At the r²SCAN+rVV10 level, Ir(111) in contact with rock salt-type VC(110) shows a vertical distance across the interface of 1.73 angstrom.
At the r²SCAN with HSE06 band edges level, La5Si3 on Si(001), with interfacial S (remark: this method failed its lab check) shows an n-type barrier height of 0.29 eV and a p-type barrier height of 0.83 eV.
According to r²SCAN+rVV10, a NdPt2(110)/K2SnCl6(110) stack has a shortest nearest-neighbour distance across the interface of 2.49 angstrom and an interfacial dipole shift of -1.21 eV.
According to r²SCAN, LaGa2 on AlN(000-1) has an areal energy density of the interface of 1.34 J/m².
According to r²SCAN with HSE06 band edges, NiAs on InGaP2(001) (remark: this method failed a lab check: a barrier's change between two contacts on one III–V crystal; this method failed a lab check: a barrier's change between two nitrides or other such compounds on Si or Ge) has an n-type barrier height of 0.85 eV and a p-type barrier height of 0.88 eV.
According to r²SCAN with hybrid band edges, a-Ho0.8Ta0.2O1.7 on a Si substrate (remark: a learned potential made the glass; this method failed its lab check; 4f levels left out) has an electron barrier height of 1.633 eV and a hole barrier height of 3.113 eV.
At the r²SCAN+rVV10 level, Sc(0001) on TaN-ended TaN(0001) (ε-TaN structure) (remark: this method failed its lab check) shows a work of separation W_sep of 5.04 J/m², an adhesion work (no more than twice the surface energy of the metal) of 3.00 J/m² and an angle of contact of 0 deg.
According to r²SCAN+rVV10, P4/mmm Ba2Nb5O9(001) on P4/mmm BaNb4O6(001) has a work of separation W_sep of 2.69 J/m², a shortest nearest-neighbour distance across the interface of 2.07 angstrom and a contact potential difference of 1.99 eV.
According to r²SCAN, a RuSr/a-SiO2 stack (remark: a learned potential made the glass) has a metal gate effective work function of 2.994 eV and a vacuum work function of the electrode cleaved from the insulator of 2.468 eV.
At the r²SCAN+rVV10 with HSE06 band edges level, Ti5Si3(10-10) deposited on ScNiSb(110) (remark: this method failed a lab check: a barrier's change between two metals on one substrate) shows an n-type barrier height of 0.32 eV and a p-type barrier height of 0.04 eV.
At the r²SCAN+rVV10 with HSE06 band edges level, Cu3AsS4(110)/BaHBr(001) shows a valence band offset (film relative to the substrate) of 0.94 eV and a conduction band offset (film relative to the substrate) of -2.17 eV.
At the r²SCAN+rVV10 level, a Re(10-10)/RbLaS2(10-14) stack (remark: this method failed a lab check: work of separation) shows a work of separation W_sep of 1.76 J/m².
At the dielectric-dependent PBE0 level, a-Ca0.9Al0.1O1.05 on a GaN substrate (remark: a learned potential made the glass) shows a computed dielectric film band gap (E_g) of 5.298 eV.
According to r²SCAN with hybrid band edges, a-Ta0.9Hf0.1O2.45 on a GaN substrate (remark: a learned potential made the glass; this method failed a lab check: barrier for electrons) has an electron barrier height of 1.343 eV.
According to r²SCAN+rVV10, a CdTe(110)/BaSrTi2O6(100) [perovskite (110)] stack has a work of separation W_sep of 0.57 J/m², a shortest nearest-neighbour distance across the interface of 2.22 angstrom and an interfacial dipole shift of 0.72 eV.
At the r²SCAN level, ZrNi2Si2 on Cd2SeTe(001) shows an areal energy density of the interface of 1.07 J/m².
At the r²SCAN level, S_Ge or S_Si at the interface between Si and the Si0.75Ge0.25(001) substrate (0.83 x 10^14 cm^-2) (remark: the alloy is an ordered stand-in) shows an E(solute at interface) − E(solute in bulk Si0.75Ge0.25) of 0.02 eV and a ΔE_seg (bulk Si → interface) of -0.06 eV.
According to r²SCAN+rVV10 with HSE06 band edges, F-43m VFeSb(110) on C2/m Sb2AsS2(20-1) has a valence band offset (film relative to the substrate) of -0.47 eV and a conduction band offset (film relative to the substrate) of 0.37 eV.
At the HSE06+SOC level, an In0.4375Al0.3125Ga0.25As/GaAs1−xSbx (x = 0.4375) heterostructure, (001) orientation, at the in-plane lattice constant of InP shows a conduction band offset (second layer relative to the first layer) of 0.117 eV, a valence band offset (first layer relative to the second layer) of -0.520 eV, a computed energy gap of the first layer of 1.094 eV and a computed energy gap of the second layer of 0.690 eV.
According to r²SCAN+rVV10, Pb(001) on PbWO4(001) (scheelite structure) has a vertical distance across the interface of 2.73 angstrom.
At the r²SCAN+rVV10 level, P42/ncm AuI(001) on F-43m GaAs(110) shows a work of separation W_sep of 0.19 J/m², a shortest nearest-neighbour distance across the interface of 3.56 angstrom and an interfacial dipole shift of -0.06 eV.
At the r²SCAN with HSE06 band edges level, CoSi2 on Si(110), with interfacial Ir (remark: this method failed its lab check) shows an n-type barrier height of 0.58 eV and a p-type barrier height of 0.54 eV.
According to r²SCAN with HSE06 band edges, SrVO3 on AlN(10-10) (remark: this method failed its lab check) has an n-type barrier height of 3.52 eV and a p-type barrier height of 2.08 eV.
At the r²SCAN+rVV10 with HSE06 band edges level, R-3m NaErS2(10-14) on Fm-3m BaS(100) (remark: 4f levels left out) shows a valence band offset (film relative to the substrate) of -0.12 eV and a conduction band offset (film relative to the substrate) of -0.05 eV.
At the r²SCAN+rVV10 with HSE06 band edges level, Ca4P2O(001)/hexagonal BN(0001) shows a valence band offset (film relative to the substrate) of 3.20 eV and a conduction band offset (film relative to the substrate) of -0.28 eV.
According to r²SCAN+rVV10, a KI(110)/As2Se3(010) stack has a work of separation W_sep of 0.23 J/m², a shortest nearest-neighbour distance across the interface of 3.34 angstrom and an interfacial dipole shift of -0.27 eV.
At the r²SCAN+rVV10 level, a HfSiS(001)/Mg3BN3(10-12) stack shows a shortest nearest-neighbour distance across the interface of 1.96 angstrom and an interfacial dipole shift of 0.71 eV.
At the r²SCAN+rVV10 level, CoAl(110) in contact with rock salt-type NaF(110) (remark: this method failed a lab check: a work of adhesion's change between two substrates) shows a work of separation W_sep of 0.61 J/m², an adhesion work (no more than twice the surface energy of the metal) of 0.61 J/m² and an angle of contact of 140 deg.
At the r²SCAN with hybrid band edges level, a-Ti0.6Nb0.4O2.2 on a GaN substrate (remark: a learned potential made the glass; this method failed a lab check: barrier for electrons) shows an electron barrier height of 0.656 eV.
At the r²SCAN+rVV10 level, an InS(100)/Si3Ge(112) [diamond structure (110)] stack shows a work of separation W_sep of 1.13 J/m², a shortest nearest-neighbour distance across the interface of 2.16 angstrom and an interfacial dipole shift of 0.52 eV.
At the r²SCAN with HSE06 band edges level, HfRu on GaN(0001) (remark: this method failed its lab check) shows an n-type barrier height of 0.69 eV and a p-type barrier height of 2.47 eV.
At the r²SCAN+rVV10 with HSE06 band edges level, P6/mmm La10Si8O3(10-10) on R-3m LiCoO2(0001) (remark: this method failed a lab check: a barrier's change between two metals on one substrate) shows an n-type barrier height of 0.72 eV and a p-type barrier height of 3.53 eV.